DFT results

formula	symmetry	system	functional	energy of substitution [eV]
Zn₂SeTe	P3m1	sulfur atom occupying a tellurium lattice site (site 3 of 4), substituted fraction x = 1/12	DFT-r2SCAN	-0.8
GeSiO₄	Cmmm	arsenic atom occupying an oxygen lattice site (next to 2 Ge and 1 Si), substituted fraction x = 1/32	SevenNet-0+D3(BJ) (machine-learned potential)	9.0
magnesium zirconium nitride MgZr₄N₅	I4/m	carbon atom occupying a nitrogen lattice site (next to 2 Mg and 4 Zr), substituted fraction x = 1/15	DFT-PBEsol	2.5
L10 IrV	P4/mmm	lead atom occupying an iridium lattice site, substituted fraction x = 1/16	r²SCAN+SOC	2.2